First-principles data

* the reaction SiCl2SiCl3* → SiCl3* + SiCl2* on Si-terminated hexagonal MoSi2(10-11): harmonic transition-state theory on r2SCAN+rVV10//rev-vdW-DF2 (remark: the same calculation in rev-vdW-DF2 missed its lab check on barriers) log10 of the forward rate constant in s⁻¹ (200 °C) 8.2, log10 of the forward rate constant in s⁻¹ (300 °C) 9.0, log10 of the forward rate constant in s⁻¹ (400 °C) 9.5, log10 of the backward rate constant in s⁻¹ (300 °C, per site at unit coverages) 1.8
* AlF* + * → Al* + F* on Mo(111), with * a surface site: harmonic transition-state theory on r2SCAN+rVV10//rev-vdW-DF2 (remark: the same calculation in rev-vdW-DF2 missed its lab check on barriers) log10 of the forward rate constant in s⁻¹ (200 °C) 7.9, log10 of the forward rate constant in s⁻¹ (300 °C) 8.7, log10 of the forward rate constant in s⁻¹ (400 °C) 9.3, log10 of the backward rate constant in s⁻¹ (300 °C, per site at unit coverages) 10.3, log10 of the reaction probability per collision from the gas (300 °C) 0.0
* BH₃ + F → BH₂ + HF reaction with all species adsorbed on Ir(211): harmonic transition-state theory on r2SCAN+rVV10//rev-vdW-DF2 (remark: the same calculation in rev-vdW-DF2 missed its lab check on barriers; an earlier saddle may be higher) log10 of the forward rate constant in s⁻¹ (200 °C, per site at unit coverages) 6.0, log10 of the forward rate constant in s⁻¹ (300 °C, per site at unit coverages) 7.3, log10 of the forward rate constant in s⁻¹ (400 °C, per site at unit coverages) 8.3, log10 of the backward rate constant in s⁻¹ (300 °C, per site at unit coverages) 7.4
* surface reaction SiH₂F₂(ads) → SiH₂F(ads) + F(ads) on C49-TiSi₂(021) with Si termination (lattice parameters a < c < b): harmonic transition-state theory on RPBE//rev-vdW-DF2 (remark: the reactant is unbound in this method, so this means little) log10 of the forward rate constant in s⁻¹ (200 °C) 3.6, log10 of the forward rate constant in s⁻¹ (300 °C) 5.0, log10 of the forward rate constant in s⁻¹ (400 °C) 6.0
* the reaction CH3C* → CH3* + C* on Ru(10-15): harmonic transition-state theory on r2SCAN+rVV10//rev-vdW-DF2 (remark: the same calculation in rev-vdW-DF2 missed its lab check on barriers) log10 of the forward rate constant in s⁻¹ (200 °C) 1.3, log10 of the forward rate constant in s⁻¹ (300 °C) 3.3, log10 of the forward rate constant in s⁻¹ (400 °C) 4.7, log10 of the backward rate constant in s⁻¹ (300 °C, per site at unit coverages) 1.1
* reaction Cu(CH₃C(CH₂)CH₃)* → Cu* + CH₃C(CH₂)CH₃* on Al-terminated θ-CuAl₂(001): harmonic transition-state theory on rev-vdW-DF2 (remark: this method missed its lab check on barriers; the saddle has no imaginary mode on a rigid slab; the saddle is mainly another motion than the bond's breaking) log10 of the forward rate constant in s⁻¹ (200 °C) 3.5, log10 of the forward rate constant in s⁻¹ (300 °C) 5.0, log10 of the forward rate constant in s⁻¹ (400 °C) 6.0
* the reaction CH3NHCH2CH2* → CH3NHCH2CH* + H* on Ni/Si-terminated NiSi(111): harmonic transition-state theory on optB88-vdW//rev-vdW-DF2 (remark: the same calculation in rev-vdW-DF2 missed its lab check on barriers) log10 of the forward rate constant in s⁻¹ (200 °C) -3.5, log10 of the forward rate constant in s⁻¹ (300 °C) -0.6, log10 of the forward rate constant in s⁻¹ (400 °C) 1.4, log10 of the backward rate constant in s⁻¹ (300 °C, per site at unit coverages) -3.1
* the reaction OCHC(O)O* → OC(O)CO* + H* on Cu(111): harmonic transition-state theory on RPBE//rev-vdW-DF2 log10 of the forward rate constant in s⁻¹ (200 °C) -1.4, log10 of the forward rate constant in s⁻¹ (300 °C) 1.1, log10 of the forward rate constant in s⁻¹ (400 °C) 2.8, log10 of the backward rate constant in s⁻¹ (300 °C, per site at unit coverages) 8.9
* CH₂CH(ads) → C₂H₂(ads) + H(ads) on Al-terminated RuAl(100): harmonic transition-state theory on rev-vdW-DF2 (remark: this method missed its lab check on barriers) log10 of the forward rate constant in s⁻¹ (200 °C) 1.7, log10 of the forward rate constant in s⁻¹ (300 °C) 3.5, log10 of the forward rate constant in s⁻¹ (400 °C) 4.7, log10 of the backward rate constant in s⁻¹ (300 °C, per site at unit coverages) 6.7
* Rh(CH₂CHCH₂)(CO)* → Rh(CO)* + CH₂CHCH₂* on Rh(211): harmonic transition-state theory on r2SCAN+rVV10//rev-vdW-DF2 (remark: the same calculation in rev-vdW-DF2 missed its lab check on barriers; no saddle, and the path may rise further; the slab's lower magnetic state isn't used) log10 of the forward rate constant in s⁻¹ (200 °C) 11.6, log10 of the forward rate constant in s⁻¹ (300 °C) 11.8, log10 of the forward rate constant in s⁻¹ (400 °C) 11.9, log10 of the backward rate constant in s⁻¹ (300 °C, per site at unit coverages) 10.8
* surface reaction CH₂NH(ads) → CH₂N(ads) + H(ads) on the Mo/N-terminated (001) plane of β-Mo₂N: harmonic transition-state theory on rev-vdW-DF2 (remark: this method missed its lab check on barriers) log10 of the forward rate constant in s⁻¹ (200 °C) 2.0, log10 of the forward rate constant in s⁻¹ (300 °C) 4.0, log10 of the forward rate constant in s⁻¹ (400 °C) 5.5, log10 of the backward rate constant in s⁻¹ (300 °C, per site at unit coverages) 2.3, log10 of the reaction probability per collision from the gas (300 °C) 0.0
* formation of Ti(NH₃)* and N(CH₃)₂* from Ti(N(CH₃)₂)(NH₃)* on TiN(100) terminated by both N and Ti atoms: harmonic transition-state theory on r2SCAN+rVV10//rev-vdW-DF2 (remark: the same calculation in rev-vdW-DF2 missed its lab check on barriers; only an estimate, as no saddle converged) log10 of the forward rate constant in s⁻¹ (200 °C) -1.0, log10 of the forward rate constant in s⁻¹ (300 °C) 1.7, log10 of the forward rate constant in s⁻¹ (400 °C) 3.6, log10 of the backward rate constant in s⁻¹ (300 °C, per site at unit coverages) 13.1
* reaction Al(CH3CH(CH2)CH3)(EtCp)* → Al(EtCp)* + CH3CH(CH2)CH3* on Al/Ir-terminated IrAl(110): harmonic transition-state theory on RPBE//rev-vdW-DF2 (remark: a much lower path may exist) log10 of the forward rate constant in s⁻¹ (200 °C) -0.9, log10 of the forward rate constant in s⁻¹ (300 °C) 1.7, log10 of the forward rate constant in s⁻¹ (400 °C) 3.6, log10 of the backward rate constant in s⁻¹ (300 °C, per site at unit coverages) -2.9
* decomposition of adsorbed Al(CH₃CH(CH₂)CH₃)Br₂ to surface-bound Al(CH₃CH(CH₂)CH₃)Br and one Br adatom on the Al-terminated (110) surface of Al₃Ta: harmonic transition-state theory on RPBE//rev-vdW-DF2 log10 of the forward rate constant in s⁻¹ (200 °C) 9.9, log10 of the forward rate constant in s⁻¹ (300 °C) 10.4, log10 of the forward rate constant in s⁻¹ (400 °C) 10.7, log10 of the backward rate constant in s⁻¹ (300 °C, per site at unit coverages) 11.0, log10 of the reaction probability per collision from the gas (300 °C) -0.2
* AlF₃(ads) → AlF₂(ads) + F(ads) on Al-terminated γ-TiAl(110): harmonic transition-state theory on optB88-vdW//rev-vdW-DF2 (remark: the same calculation in rev-vdW-DF2 missed its lab check on barriers) log10 of the forward rate constant in s⁻¹ (200 °C) 5.6, log10 of the forward rate constant in s⁻¹ (300 °C) 6.9, log10 of the forward rate constant in s⁻¹ (400 °C) 7.9, log10 of the backward rate constant in s⁻¹ (300 °C, per site at unit coverages) 10.9, log10 of the reaction probability per collision from the gas (300 °C) 0.0
* H atom transfer from adsorbed C₂H₅ to the Si-terminated (112) surface of tetragonal WSi₂, leaving C₂H₄*: harmonic transition-state theory on rev-vdW-DF2 (remark: this method missed its lab check on barriers) log10 of the forward rate constant in s⁻¹ (200 °C) -5.4, log10 of the forward rate constant in s⁻¹ (300 °C) -2.2, log10 of the forward rate constant in s⁻¹ (400 °C) 0.1, log10 of the backward rate constant in s⁻¹ (300 °C, per site at unit coverages) 0.0